HSE06+D3(BJ) run on trigonal W2V2S5Se3 (P3m1), neutral interstitial F atom, 36-atom simulation cell finished: electronic density of states near the Fermi level (within about 0.4 eV) = 0.066 states/eV per atom, spin polarization near EF = -24.60 %, total magnetization of the cell = 4.889 Bohr magnetons, largest single-site spin moment (m_max) = 1.113 Bohr magnetons
LAK run on C15 ZrMo2 (Fd-3m) finished: electronic density of states near the Fermi level (within about 0.4 eV) = 0.569 states/eV per atom